At the r2SCAN+rVV10 level, a free-standing (-111) slab of monoclinic (P21/c) Hf0.5Zr0.5O2 with 8 cation layers (alternating Hf and Zr planes, 4 O per surface per 44 Å² cell replaced by 2 F each) (remark: not checked against measurements) shows a spacing between cation layers 7 and 8 (counted from the face with the higher vacuum level) of 3.305 Å.
At the r2SCAN+rVV10 level, a free-standing (011) film of 8 cation layers cut from polar orthorhombic (Pca21) HfO2 (polar axis c, with 1 H2O taken up on each face per 37 Å² cell) (remark: not checked against measurements) shows a spacing between cation layers 7 and 8 (counted from the polarization's positive face) of 1.584 Å.